Calculated properties

orthorhombic RaBe2S3 (space group Cmcm, orthorhombic) / time-dependent LDA / main EELS peak energy (TDDFT) 22.1 eV
orthorhombic Li2Al3O4N (space group Cmc21, orthorhombic) / time-dependent r²SCAN / main EELS peak energy (TDDFT) 22.4 eV